Calculated properties

Compound, Space group, System, Functional, Remark, Result
O adsorbate on a stepped Ru(101̄5) slab, -, "the most weakly bound atom of an adsorbed layer of 14.8 O atoms/nm² (15 per cell), with the others left on the surface, most stable site", rev-vdW-DF2, -, height of O above the clean surface's top atoms 0.78 Å; distance from O to the nearest Ru 1.95 Å; distance from O to the nearest other O of the layer 2.71 Å; Bader charge of O -0.70 e
F-covered anatase TiO₂(101) surface with 5.2 nm⁻² terminal and 5.2 nm⁻² bridging F, -, "surface Ti atom (bonded to F and 4 O, and to O of the adsorbate; 1.8 Å below the adsorbate-free surface's top heavy atom) beside reacted MoO2Cl2 (turned into Cl2FMoO2 (with F from the slab, on F and Ti)), coverage 0.86 per nm²", r2SCAN+rVV10, other products may be lower, bond length Ti-F 1.85 Å; shortest bond length Ti-O 1.92 Å; longest bond length Ti-O 1.99 Å; bond length Ti-O (to the adsorbate) 2.00 Å
alpha-quartz SiO2, P3221, "C on Si's site next to Hf on Si's site, charge +1, spin 1/2, about C1 symmetry, nucleus: C with 3 O at 1.25 to 1.30 Å, part of the defect, 2.6 Å from the atom with the most spin", DD-PBE0 on HSE06 geometries, -, isotropic ¹³C hyperfine coupling a -0.24 MHz; axial ¹³C hyperfine coupling b (A∥ = a + 2b) 1.06 MHz; net spin on the atom (in its Voronoi cell) 0.000 electrons
N-doped 180° (010) domain wall (N on the O site) in the polar orthorhombic Pca2_1 phase of HfO₂, -, "with the tetragonal pattern kept and the polar layers in register, at +1% biaxial strain across the polar axis, charge -1, defect at (0.25, 0.75, 0.25) of the non-polar parent's cell, 3-fold O site, one defect per 53 Å² of wall", PBEsol on r2SCAN+rVV10 geometries, "not checked against measurements; uncorrected for its images' field, which can attract the wall", binding energy to the wall (positive if they attract) 0.104 eV; size of its energy difference between the two domains 0.001 eV
the second transition state in the aqueous cleavage of the Si-O bond of Si(OH)F2-OSiH3 (a cluster model of SiO2) by water, -, "6 further explicit waters, in pure water, associative path; at this point: H transfer", ωB97M-V/SMD//B3LYP-D4, -, Si-O Wiberg bond order (bond to the leaving group) 0.69; intrinsic atomic orbital charge on the central Si 1.96 e; intrinsic atomic orbital charge on the leaving O -1.02 e
m-ZrO₂, -, "nitrogen interstitial, net spin 0 μB at charge +3 and 1 μB at charge +2", r2SCAN meta-GGA, "such barriers missed their lab check, and real ones can be far lower", Marcus capture barrier (electron capture at charge +3) 1.55 eV
rhombohedral LaAlO₃, -, iron at the aluminum position, DD-RSH-CAM, this method missed its lab check on levels, emission width at 300 K (hole capture at charge -1) 0.74 eV
the first transition state in the aqueous cleavage of the Zr-O bond of Zr(OH)3-OZr(OH)3 (a cluster model of ZrO2) by H3PO4, -, "no further explicit waters, etchant at 1 mol/L, a path on which the metal first binds the new group; at this point: Zr-O forms", ωB97M-V/SMD//B3LYP-D4, -, Zr-O Wiberg bond order (bond to the leaving group) 0.88; intrinsic atomic orbital charge on the central Zr 1.83 e; intrinsic atomic orbital charge on the leaving O -0.83 e; Zr-O Wiberg bond order (forming bond) 0.05
"short-circuited metal-insulator-metal stack (metal: Pt(111), insulator: wurtzite Al₀.₆₇Sc₀.₃₃N(0001))", -, "8 cation planes thick, ordered alloy with zigzag chains of the rarer cation, fcc Pt strained to fit the film, single domain, with 1/3 F added for each outermost cation at its top interface, at the top electrode", TASK on r2SCAN+rVV10 geometries, the same calculation in r2SCAN+rVV10 missed its lab check; an interface reacted; includes any change in the interface's bonding, change in the electron barrier on polarization switching (pointing away from the electrode minus toward it) 1.28 eV
amorphous InGaZnO_x (In/Ga/Zn molar ratio 1/4/1), -, "O atom (bonded to 1 In and 2 Ga; 3.91 Å from the defect) at interstitial H (charge -1; as H on metal; nearest metals Ga at 1.7 Å, Ga at 1.8 Å, Ga at 2.7 Å, Ga at 2.9 Å and Zn at 3.2 Å)", LAK on r2SCAN geometries, such values missed their lab check; a learned potential made the glass; usually not the lowest form at this charge, quadrupole coupling C_Q of ¹⁷O 4.18 MHz
c-BP, -, "nickel at the boron position, charge +1, no free-carrier scattering, 1e20 defects/cm³", r2SCAN + T-matrix and Boltzmann transport, "this method missed its lab check on dopants that give free carriers; rough, as its electronic state depends on the k-points", mean phonon-defect scattering rate (1.5 THz) 0.86 ns⁻¹; mean phonon-defect scattering rate (2 THz) 3.2 ns⁻¹; mean phonon-defect scattering rate (3 THz) 32 ns⁻¹; mean phonon-defect scattering rate (4 THz) 300 ns⁻¹; mean phonon-defect scattering rate (6 THz) 230 ns⁻¹; mean phonon-defect scattering rate (8 THz) 150 ns⁻¹
a-Al₂O₃/a-InGaZn₄O₇ stack, -, In atom (bonded to 5 O at 2.06 to 2.19 Å; 2.3 Å from the defect's centre; 2.1 Å into the amorphous InGaZn4O7 from the interface) at an O vacancy (charge 0; 1.4 Å into the amorphous InGaZn4O7 from the interface) in a stack, HSE06 ΔSCF, atoms' shifts narrowly missed their lab check; one small model of the interface, core-level In 3d binding-energy shift (relative to the mean line inside the amorphous InGaZn4O7 without the defect) -0.22 eV
bare w-ZnO(101̄0), -, "ordered monolayer of the carboxylic acid C13H23F3O2 (R-COOH → RCOO* + H*, R = 12,12,12-trifluorododecyl, H* on a surface anion), 2.98 molecules per nm², 1 per cell", BEEF-vdW on rev-vdW-DF2 geometries, this kind of calculation missed its lab check; such changes were mostly too negative, "change in work function on coating (the step in the vacuum level, with no band bending) -0.06 eV"
first intermediate in the aqueous oxidation of the Ge-Si bond of GeH2F-SiH3 (a cluster model of SiGe) by HO2⁻, -, "3 further explicit waters, etchant at 1 mol/L, multistep oxidation; at this point: adduct", B3LYP-D4/C-PCM, -, Ge-Si distance (bond to the leaving group) 2.389 Å; Ge-O distance (new bond) 2.300 Å; angle between the new bond and the bond to the leaving group 85 degrees
Si dangling bond (Si₂Ge back-bonds) near the interface of HfO₂/SiO₂ with Si₀.₇₅Ge₀.₂₅(001) strained to the Si lattice, -, "0.4 Å into the Si0.75Ge0.25 from interface 1, the upper (001) face of Si0.75Ge0.25 against SiO2, total charge 0, reaction: Si-H + H2O → Si-OH + H2", RPBE, one path at one site in one model; the products have a lower arrangement; not checked against measurements, energy of the final state relative to the neutral passivated site alone and H2O in the gas 0.47 eV
C on O's site with added H near the interface of amorphous HfO2 on amorphous InGaZnO4, -, 0.9 Å into the amorphous InGaZnO4 from interface 1, HSE06 hybrid DFT, one site in one model; the passivant doesn't stay bonded at the defect; its depth differs with its charge, net spin moment (charge state +7) 0.00 μB
clean Ir(111) surface, -, "N atom (bonded to 2 C and Zr, and to Ir of the surface; one of 2 alike) of intact adsorbed Zr(NEtMe)4, coverage 0.63 per nm²", RPBE ΔSCF on r2SCAN+rVV10 geometries, "its lab check passed, but had no case like this", "core-level N 1s binding energy (from the Fermi level, calibrated to one measured line) 397.88 eV"
GaEt3 adsorbed on bare AlN(10-10), -, "coverage 1.08 per nm², reacted: split into GaC4H10 (on Al and N) and C2H5 (on Al), 1 Ga-C bond opened", r2SCAN+rVV10, not checked against measurements; other products may be lower, reactive adsorption energy from the gas (negative if exothermic) -3.14 eV
reactant complex of the gas-phase addition MoO2(acac)2 + BCl3 → MoO(BCl2O)(acac)2Cl, -, singlet; acac: acetylacetonate, PBE0-D3(BJ)//ωB97X-D3(BJ) (ωB97X-V for some structures), not checked against measurements, enthalpy at 298 K relative to the separated reactants -87.2 kJ/mol
TiC, Fm3̄m, "vacancy-assisted lithium migration, on Ti's site, paired with a vacancy of Ti, rich limits set by the pure elements or spontaneous vacancies, ignoring other compounds", RPBE on r2SCAN geometries, the same calculation in r2SCAN missed its lab check; a lower path may be missing; diffusion in real samples may be far faster, activation energy of diffusion with equilibrium vacancies (Ti-rich) 7.39 eV; activation energy of diffusion with equilibrium vacancies (C-rich) 6.89 eV
a shorted capacitor of polar (Pca21) Hf0.5Zr0.5O2 (001) between Ti-ended TiN(111) electrodes, -, "8 cation planes thick, ordered alloy, rock-salt TiN strained to fit the film, abrupt single-domain model, polarization counted from cubic fluorite, polarized from bottom to top, with one O vacancy between cation planes 2 and 3 from the bottom, on a site that is threefold in the bulk, one per 79 Å², neutral cell, planes counted from the interface that the polarization points away from", r2SCAN+rVV10, not checked against measurements; the film became distorted at an interface, out-of-plane polar cation-anion offset in cation plane 2 0.24 Å; out-of-plane polar cation-anion offset in cation plane 3 0.26 Å; out-of-plane polar cation-anion offset in cation plane 4 0.26 Å; out-of-plane polar cation-anion offset in cation plane 5 0.26 Å; out-of-plane polar cation-anion offset in cation plane 6 0.26 Å; out-of-plane polar cation-anion offset in cation plane 7 0.17 Å
Ni grain-boundary diffusion in fcc Rh along the Σ5 (210)[001] symmetric tilt boundary, -, -, r2SCAN meta-GGA, this method missed its lab check, segregation energy from its most stable site in bulk Rh (negative if bound) -0.18 eV
hydrogen interstitial close to the amorphous La₂O₃/amorphous SiO₂ interface, -, "3.5 Å into the amorphous SiO2 from interface 2, bonded to 1 O at charge +1, bonded to 1 Si at charge -1", TASK, one site in one model; not converged with the cell's size; its depth differs with its charge; the same calculation in HSE06 missed its lab check, transition level above valence band of amorphous La2O3 (+1/-1) 2.65 eV
monoclinic As₂Se₃, P2₁/c, "lead at the arsenic position, on the 4e site with 3 Se neighbours at a mean 2.43 Å", r2SCAN+rVV10 with HSE06 band edges, a further charge may be stable; this method missed its lab check, highest stable charge 1 e; lowest stable charge -1 e
fluorinated α-Al₂O₃(0001) (15.3 bridging F nm⁻²), -, "recoil ejection of F from the surface, kick 25° from the outward normal at a random open azimuth to the F atom, which has 2 F-Al bonds to the surface and is outermost, 1.37 nm² cell at 0 K, one trajectory after a recoil of 9.549 eV", r2SCAN molecular dynamics, -, rise of the F (at 6.6 fs) 0.57 Å; rise of the F (at 13.12 fs) 1.06 Å; rise of the F (at 20.9 fs) 1.55 Å; rise of the F (at 30.24 fs) 2.04 Å; rise of the F (at 41.29 fs) 2.54 Å; rise of the F (at 53.9 fs) 3.04 Å
β-Si3N4(0001) with 6.0 NH2 and 6.0 NH per nm², -, "gain peak (mostly the bend of NH bonded to two Si) in the infrared difference spectrum (after less before, reacting groups only, field normal to the surface, 20 cm-1 line width) of the step N-H* + HfI4 → N-HfI3* + HI, 1.5 nm² cell", r2SCAN+rVV10, not checked against measurements; the product may have lower forms, "infrared intensity gained (per cell, as that of one line of the same height) 21 km/mol"
ZnInGaO4, R3m, interstitial Pt, DD-RSH-CAM, a further charge may be stable; a lower state may be missing; this method missed its lab check, highest stable charge 4 e; lowest stable charge 0.00 e
MgO, -, "mercury at the magnesium position, charge +2, spin 1, about Oh symmetry, nucleus: Mg with 6 O at 2.03 to 2.13 Å, 4.29 Å from the atom with the most spin, mean of 6 alike", HSE06 hybrid DFT, -, quadrupole coupling eQVzz/h of ²⁵Mg 2.10 MHz; field-gradient asymmetry η 0.00; net spin on the atom (in its Voronoi cell) 0.007 electrons; net p spin on the atom (in its PAW sphere) 0.001 electrons; net d spin on the atom (in its PAW sphere) 0.002 electrons
N adatom on Mo(110) precovered with 3.6 PF₃ per nm², -, 1.12 nm² cell, RPBE//rev-vdW-DF2, the same calculation in rev-vdW-DF2 missed its lab check on clean surfaces, formation energy (against NH3(g) and H2(g)) -0.71 eV; change in adsorption energy from the clean surface (positive if weaker) -0.12 eV
o-HfO₂, Pca2₁, "zirconium at the hafnium position adjacent to an oxygen self-interstitial, charge -1, spin 1/2, about C1 symmetry, nucleus: O with 1 O at 2.00 Å, 2 Hf at 2.06 to 2.07 Å and 1 Zr at 2.32 Å, part of the defect, 2.0 Å from the atom with the most spin", HSE06 hybrid DFT, this charge is never the stable one; the electron may be partly the host's own, isotropic ¹⁷O hyperfine coupling a -89.1 MHz; axial ¹⁷O hyperfine coupling b (A∥ = a + 2b) -60.6 MHz; quadrupole coupling eQVzz/h of ¹⁷O -6.35 MHz; field-gradient asymmetry η 0.48; net spin on the atom (in its Voronoi cell) 0.368 electrons; net s spin on the atom (in its PAW sphere) 0.013 electrons
wurtzite BeO, P6₃mc, "missing oxygen atom, net spin 1 μB at charge +1 and 0 μB at charge 0", HSE06 hybrid DFT, -, mass-weighted displacement ΔQ between the charge states (+1/0) 1.47 amu^½ Å; largest displacement of an atom between the charge states (+1/0) 0.28 Å
the gas-phase dissociation Nb(O)Et3 → Nb(O)Et2 + C2H5, -, -, ωB97M-V//ωB97X-D3(BJ), not checked against measurements, bond dissociation energy at 0 K 2.64 eV